First-principles data

Compound	Space group	Case	Functional	Remark	Surface energy [J/m2]
(-112) triclinic Ni4Mn2Zr3 surface	P-1	-	DFT-r2SCAN	-	2.06
cubic Gd2Ti2O7 (gadolinium titanate)	Fd-3m	(331) face	DFT-r2SCAN	-	1.25
Hf2Sb3Te	Pnnm	(110) surface	r²SCAN+rVV10	-	0.79
W2Mo3Si3	Ibam	(001) surface	DFT-r2SCAN	-	2.42
(101) orthorhombic BiCaLi surface	Pnma	-	r²SCAN+rVV10	-	0.81
(105) tetragonal Rh2PrGe2 surface	I4/mmm	-	DFT-r2SCAN	-	1.33
(30-31) hexagonal Ni6LiSi4 surface	P-6m2	NM calculation	DFT-r2SCAN	-	1.64
Ti2AlSb3	P-4m2	(113) surface	DFT-r2SCAN	-	0.97
(105) T′-phase lanthanum copper oxide surface	-	-	DFT-r2SCAN	may be polar	0.97
Ti4GaN2	P63/mmc	(10-11) surface	DFT-r2SCAN	-	1.98
ZrRh2Cd	Fm-3m	(210) surface	DFT-r2SCAN	-	1.96
(210) tetragonal Ru11Co5 surface	P4/mmm	-	DFT-r2SCAN	perhaps lowered by a distortion	2.51
(110) monoclinic Bi7Al8WB16O48 surface	C2	-	DFT-r2SCAN	may be polar	0.84
BaPt3Au2	P6/mmm	(30-31) surface	DFT-r2SCAN	-	1.25
(211) tetragonal AlInCuAgTe4 surface	I-4	-	r²SCAN+rVV10	may be polar	0.58
(021) orthorhombic RuMo2Nb3 surface	Cmmm	-	DFT-r2SCAN	-	2.98
Ba3O	Cmme	(011) surface	DFT-r2SCAN	-	0.25
(11-20) rhombohedral GaInMgO4 surface	R3m	-	DFT-r2SCAN	-	1.35
(10-12) hexagonal CuLaSi surface	P63/mmc	-	DFT-PBEsol	-	1.13
(114) orthorhombic Co2TiB4 surface	Immm	NM calculation	DFT-r2SCAN	-	2.99
(010) monoclinic Al3SiCN3 surface	Pm	-	DFT-r2SCAN	-	2.67
(12-30) hexagonal Mo3TlTe3 surface	P63/m	-	r²SCAN+rVV10	-	0.32
Zr2CuSi2	C2/m	(101) surface	DFT-r2SCAN	-	2.03
(101) orthorhombic MgCaGe surface	Pnma	-	DFT-r2SCAN	-	0.88
Cu2HgSiTe3S	Cm	(001) surface	r²SCAN+rVV10	-	0.44
(100) tetragonal Sn4In7Cd4CrAs16 surface	I-4	-	DFT-r2SCAN	-	0.58
(001) tetragonal CuFeTa4 surface	P4/mcc	-	DFT-r2SCAN	-	2.74
(0001) hexagonal CdPdMg surface	P63/mmc	-	DFT-r2SCAN	-	1.07
(111) orthorhombic Sn3CoAg8Te4S8 surface	Fmm2	-	DFT-r2SCAN	-	0.39
Ni3B	Pnma	(201) surface, no spin	DFT (LDA)	-	2.91
(11-2) monoclinic Pt7Rh16Sc surface	Cm	-	DFT-r2SCAN	-	2.37
V2O5	C2/m	(001) surface	r²SCAN+rVV10	-	0.26